DFT results

When KAsP2O8 (P-3, no. 147) (temperature: 300) is calculated with Boltzmann equation in PET-MAD (on a structure that the potential relaxed and DFT didn't), the Tr(κL)/3 at 300 K (BTE, ML interatomic potential) is 3.50 W/m·K, the lattice thermal conductivity (LTC) along the highest-LTC direction, MLFF-based BTE, 300 K is 4.80 W/m·K, the lowest directional lattice thermal conductivity at 300 K from the Boltzmann transport equation with a machine-learning interatomic potential is 1.00 W/m·K, the κph anisotropy ratio (max/min, 300 K, MLFF + BTE) is 4.76, the average lattice thermal conductivity without isotope scattering at 300 K from the Boltzmann transport equation with a machine-learned interatomic potential is 3.50 W/m·K and the mean ratio of phonon linewidth to phonon frequency at 300 K from the Boltzmann equation with MLIP force constants is 2.7 %.
When CsScS3 (P21/c) (temperature: 300) is calculated with Boltzmann equation in PET-MAD, on a structure that the potential relaxed and DFT didn't, the Tr(κL)/3 at 300 K (BTE, ML interatomic potential) is 1.13 W/m·K, the lattice thermal conductivity (LTC) along the highest-LTC direction, MLFF-based BTE, 300 K is 2.76 W/m·K, the lowest directional lattice thermal conductivity at 300 K from the Boltzmann transport equation with a machine-learning interatomic potential is 0.30 W/m·K, the κph anisotropy ratio (max/min, 300 K, MLFF + BTE) is 9.30, the average lattice thermal conductivity without isotope scattering at 300 K from the Boltzmann transport equation with a machine-learned interatomic potential is 1.14 W/m·K and the mean ratio of phonon linewidth to phonon frequency at 300 K from the Boltzmann equation with MLIP force constants is 4.3 %.
We ran Boltzmann equation in PET-MAD (on a structure that the potential relaxed and DFT didn't) on RhSbTe (P213, no. 198) (temperature: 300, grain: 50) and found that its Tr(κL)/3 at 300 K (BTE, ML interatomic potential) is 17.60 W/m·K, its lattice thermal conductivity (LTC) along the highest-LTC direction, MLFF-based BTE, 300 K is 17.60 W/m·K, its lowest directional lattice thermal conductivity at 300 K from the Boltzmann transport equation with a machine-learning interatomic potential is 17.6 W/m·K, its κph anisotropy ratio (max/min, 300 K, MLFF + BTE) is 1.00, its average lattice thermal conductivity without isotope scattering at 300 K from the Boltzmann transport equation with a machine-learned interatomic potential is 18.50 W/m·K and its mean ratio of phonon linewidth to phonon frequency at 300 K from the Boltzmann equation with MLIP force constants is 0.2 %.
We ran Boltzmann equation in PET-OMAD, on a structure that the potential relaxed and DFT didn't on WTaCsN4 (P63, no. 173) (temperature: 300) and found that its Tr(κL)/3 at 300 K (BTE, ML interatomic potential) is 1.33 W/m·K, its lattice thermal conductivity (LTC) along the highest-LTC direction, MLFF-based BTE, 300 K is 1.86 W/m·K, its lowest directional lattice thermal conductivity at 300 K from the Boltzmann transport equation with a machine-learning interatomic potential is 1.07 W/m·K, its κph anisotropy ratio (max/min, 300 K, MLFF + BTE) is 1.73, its average lattice thermal conductivity without isotope scattering at 300 K from the Boltzmann transport equation with a machine-learned interatomic potential is 1.34 W/m·K and its mean ratio of phonon linewidth to phonon frequency at 300 K from the Boltzmann equation with MLIP force constants is 7.4 %.
We ran Boltzmann equation in PET-MAD, on a structure that the potential relaxed and DFT didn't on RbCs2SbO3 (P213, no. 198) (temperature: 300) and found that its Tr(κL)/3 at 300 K (BTE, ML interatomic potential) is 0.53 W/m·K, its lattice thermal conductivity (LTC) along the highest-LTC direction, MLFF-based BTE, 300 K is 0.53 W/m·K, its lowest directional lattice thermal conductivity at 300 K from the Boltzmann transport equation with a machine-learning interatomic potential is 0.53 W/m·K, its κph anisotropy ratio (max/min, 300 K, MLFF + BTE) is 1.00, its average lattice thermal conductivity without isotope scattering at 300 K from the Boltzmann transport equation with a machine-learned interatomic potential is 0.53 W/m·K and its mean ratio of phonon linewidth to phonon frequency at 300 K from the Boltzmann equation with MLIP force constants is 6.9 %.
When NbBO4 (I41/amd) (temperature: 300) is calculated with Boltzmann equation in PET-MAD, on a structure that the potential relaxed and DFT didn't, the Tr(κL)/3 at 300 K (BTE, ML interatomic potential) is 34.85 W/m·K, the lattice thermal conductivity (LTC) along the highest-LTC direction, MLFF-based BTE, 300 K is 43.75 W/m·K, the lowest directional lattice thermal conductivity at 300 K from the Boltzmann transport equation with a machine-learning interatomic potential is 30.4 W/m·K, the κph anisotropy ratio (max/min, 300 K, MLFF + BTE) is 1.44, the average lattice thermal conductivity without isotope scattering at 300 K from the Boltzmann transport equation with a machine-learned interatomic potential is 35.02 W/m·K and the mean ratio of phonon linewidth to phonon frequency at 300 K from the Boltzmann equation with MLIP force constants is 0.7 %.
When Li2B2Se5 (C2/c) (temperature: 300) is calculated with Boltzmann equation in PET-MAD, on a structure that the potential relaxed and DFT didn't, the Tr(κL)/3 at 300 K (BTE, ML interatomic potential) is 4.28 W/m·K, the lattice thermal conductivity (LTC) along the highest-LTC direction, MLFF-based BTE, 300 K is 4.84 W/m·K, the lowest directional lattice thermal conductivity at 300 K from the Boltzmann transport equation with a machine-learning interatomic potential is 3.81 W/m·K, the κph anisotropy ratio (max/min, 300 K, MLFF + BTE) is 1.27, the average lattice thermal conductivity without isotope scattering at 300 K from the Boltzmann transport equation with a machine-learned interatomic potential is 4.39 W/m·K and the mean ratio of phonon linewidth to phonon frequency at 300 K from the Boltzmann equation with MLIP force constants is 2.5 %.
We ran Boltzmann equation in PET-OMat (on a structure that the potential relaxed and DFT didn't) on CdZrV2O8 (I-4) (temperature: 300) and found that its Tr(κL)/3 at 300 K (BTE, ML interatomic potential) is 2.70 W/m·K, its lattice thermal conductivity (LTC) along the highest-LTC direction, MLFF-based BTE, 300 K is 3.10 W/m·K, its lowest directional lattice thermal conductivity at 300 K from the Boltzmann transport equation with a machine-learning interatomic potential is 1.90 W/m·K, its κph anisotropy ratio (max/min, 300 K, MLFF + BTE) is 1.60, its average lattice thermal conductivity without isotope scattering at 300 K from the Boltzmann transport equation with a machine-learned interatomic potential is 2.70 W/m·K and its mean ratio of phonon linewidth to phonon frequency at 300 K from the Boltzmann equation with MLIP force constants is 3.8 %.
When MgCdGeO4 (Pnma) (temperature: 300) is calculated with Boltzmann equation in PET-MAD, on a structure that the potential relaxed and DFT didn't, the Tr(κL)/3 at 300 K (BTE, ML interatomic potential) is 2.68 W/m·K, the lattice thermal conductivity (LTC) along the highest-LTC direction, MLFF-based BTE, 300 K is 3.17 W/m·K, the lowest directional lattice thermal conductivity at 300 K from the Boltzmann transport equation with a machine-learning interatomic potential is 1.98 W/m·K, the κph anisotropy ratio (max/min, 300 K, MLFF + BTE) is 1.60, the average lattice thermal conductivity without isotope scattering at 300 K from the Boltzmann transport equation with a machine-learned interatomic potential is 2.71 W/m·K and the mean ratio of phonon linewidth to phonon frequency at 300 K from the Boltzmann equation with MLIP force constants is 4.0 %.
When GaLiK2F6 (Fm-3m, no. 225) (temperature: 300) is calculated with Boltzmann equation in PET-MAD (on a structure that the potential relaxed and DFT didn't), the Tr(κL)/3 at 300 K (BTE, ML interatomic potential) is 2.40 W/m·K, the lattice thermal conductivity (LTC) along the highest-LTC direction, MLFF-based BTE, 300 K is 2.40 W/m·K, the lowest directional lattice thermal conductivity at 300 K from the Boltzmann transport equation with a machine-learning interatomic potential is 2.40 W/m·K, the κph anisotropy ratio (max/min, 300 K, MLFF + BTE) is 1.00, the average lattice thermal conductivity without isotope scattering at 300 K from the Boltzmann transport equation with a machine-learned interatomic potential is 2.40 W/m·K and the mean ratio of phonon linewidth to phonon frequency at 300 K from the Boltzmann equation with MLIP force constants is 4.8 %.
When BiSrRbO3 (P-3m1, no. 164) (temperature: 300) is calculated with Boltzmann equation in PET-MAD, on a structure that the potential relaxed and DFT didn't, the Tr(κL)/3 at 300 K (BTE, ML interatomic potential) is 1.23 W/m·K, the lattice thermal conductivity (LTC) along the highest-LTC direction, MLFF-based BTE, 300 K is 1.25 W/m·K, the lowest directional lattice thermal conductivity at 300 K from the Boltzmann transport equation with a machine-learning interatomic potential is 1.22 W/m·K, the κph anisotropy ratio (max/min, 300 K, MLFF + BTE) is 1.03, the average lattice thermal conductivity without isotope scattering at 300 K from the Boltzmann transport equation with a machine-learned interatomic potential is 1.24 W/m·K and the mean ratio of phonon linewidth to phonon frequency at 300 K from the Boltzmann equation with MLIP force constants is 6.1 %.
When SrCuO2F (Cmme) (temperature: 300) is calculated with Boltzmann equation in PET-MAD, on a structure that the potential relaxed and DFT didn't, the Tr(κL)/3 at 300 K (BTE, ML interatomic potential) is 9.61 W/m·K, the lattice thermal conductivity (LTC) along the highest-LTC direction, MLFF-based BTE, 300 K is 19.13 W/m·K, the lowest directional lattice thermal conductivity at 300 K from the Boltzmann transport equation with a machine-learning interatomic potential is 4.15 W/m·K, the κph anisotropy ratio (max/min, 300 K, MLFF + BTE) is 4.61, the average lattice thermal conductivity without isotope scattering at 300 K from the Boltzmann transport equation with a machine-learned interatomic potential is 9.70 W/m·K and the mean ratio of phonon linewidth to phonon frequency at 300 K from the Boltzmann equation with MLIP force constants is 1.8 %.
We ran Boltzmann equation in PET-MAD, on a structure that the potential relaxed and DFT didn't on NaScS2 (R-3m) (temperature: 300) and found that its Tr(κL)/3 at 300 K (BTE, ML interatomic potential) is 6.91 W/m·K, its lattice thermal conductivity (LTC) along the highest-LTC direction, MLFF-based BTE, 300 K is 8.62 W/m·K, its lowest directional lattice thermal conductivity at 300 K from the Boltzmann transport equation with a machine-learning interatomic potential is 3.49 W/m·K, its κph anisotropy ratio (max/min, 300 K, MLFF + BTE) is 2.47, its average lattice thermal conductivity without isotope scattering at 300 K from the Boltzmann transport equation with a machine-learned interatomic potential is 6.95 W/m·K and its mean ratio of phonon linewidth to phonon frequency at 300 K from the Boltzmann equation with MLIP force constants is 1.3 %.
When Be4BaO5 (Fmm2, no. 42) (temperature: 300) is calculated with Boltzmann equation in PET-MAD, on a structure that the potential relaxed and DFT didn't, the Tr(κL)/3 at 300 K (BTE, ML interatomic potential) is 10.36 W/m·K, the lattice thermal conductivity (LTC) along the highest-LTC direction, MLFF-based BTE, 300 K is 13.49 W/m·K, the lowest directional lattice thermal conductivity at 300 K from the Boltzmann transport equation with a machine-learning interatomic potential is 6.39 W/m·K, the κph anisotropy ratio (max/min, 300 K, MLFF + BTE) is 2.11, the average lattice thermal conductivity without isotope scattering at 300 K from the Boltzmann transport equation with a machine-learned interatomic potential is 10.39 W/m·K and the mean ratio of phonon linewidth to phonon frequency at 300 K from the Boltzmann equation with MLIP force constants is 1.7 %.
When ThP2 (P21/m) (temperature: 300) is calculated with Boltzmann equation in PET-OMat, on a structure that the potential relaxed and DFT didn't, the Tr(κL)/3 at 300 K (BTE, ML interatomic potential) is 6.71 W/m·K, the lattice thermal conductivity (LTC) along the highest-LTC direction, MLFF-based BTE, 300 K is 7.98 W/m·K, the lowest directional lattice thermal conductivity at 300 K from the Boltzmann transport equation with a machine-learning interatomic potential is 4.56 W/m·K, the κph anisotropy ratio (max/min, 300 K, MLFF + BTE) is 1.75, the average lattice thermal conductivity without isotope scattering at 300 K from the Boltzmann transport equation with a machine-learned interatomic potential is 6.71 W/m·K and the mean ratio of phonon linewidth to phonon frequency at 300 K from the Boltzmann equation with MLIP force constants is 1.9 %.
We ran Boltzmann equation in PET-MAD, on a structure that the potential relaxed and DFT didn't on Ag3Na2CsSb2 (R-3m, no. 166) (temperature: 300) and found that its Tr(κL)/3 at 300 K (BTE, ML interatomic potential) is 0.54 W/m·K, its lattice thermal conductivity (LTC) along the highest-LTC direction, MLFF-based BTE, 300 K is 0.56 W/m·K, its lowest directional lattice thermal conductivity at 300 K from the Boltzmann transport equation with a machine-learning interatomic potential is 0.49 W/m·K, its κph anisotropy ratio (max/min, 300 K, MLFF + BTE) is 1.13, its average lattice thermal conductivity without isotope scattering at 300 K from the Boltzmann transport equation with a machine-learned interatomic potential is 0.54 W/m·K and its mean ratio of phonon linewidth to phonon frequency at 300 K from the Boltzmann equation with MLIP force constants is 6.0 %.